First-principles data

## F on O's site in amorphous In-Zn oxide (In:Zn = 1:5), at an O site originally bonded to Zn at 2.00 Å, Zn at 2.11 Å, In at 2.15 Å, In at 2.21 Å
HSE06 (relaxed in HSE06) results
remark: a learned potential made the glass; not checked against measurements; one site in one model
Fermi level, counted upwards from the conduction band minimum, at which the ion takes two electrons and parts into a neutral O vacancy and a distant ion (charge +1): 0.66 eV

## substitutional fluorine impurity (F_O) in an amorphous oxide of In and Zn in the atomic ratio 1:3, O site, pre-defect nearest-neighbor distances 1.93 Å (Zn), 1.96 Å (Zn), 2.17 Å (In), 2.19 Å (Zn)
HSE06 results
remark: a learned potential made the glass; not checked against measurements; one site in one model
Fermi level, counted upwards from the conduction band minimum, at which the ion takes two electrons and parts into a neutral O vacancy and a distant ion (charge +1): 1.03 eV

## Cl_O in a-InGaZnO4 (cooling rate 270 K/ps), O site originally coordinated by two Ga at 1.90 and 2.04 Å and two In at 2.12 and 2.30 Å
r²SCAN results
remark: a learned potential made the glass; not checked against measurements; one site in one model; includes a lasting rearrangement of the glass
Fermi level, counted upwards from the conduction band minimum, at which the ion takes two electrons and parts into a neutral O vacancy and a distant ion (charge +1): 0.45 eV

## Cl on O's site in amorphous Ga-Zn oxide (Ga:Zn = 2:1), at an O site originally bonded to Ga at 1.85 Å, Ga at 2.03 Å, Zn at 2.12 Å, Zn at 2.15 Å
HISS results
remark: a learned potential made the glass; not checked against measurements; one site in one model
Fermi level, counted upwards from the conduction band minimum, at which the ion takes two electrons and parts into a neutral O vacancy and a distant ion (charge +1): 0.02 eV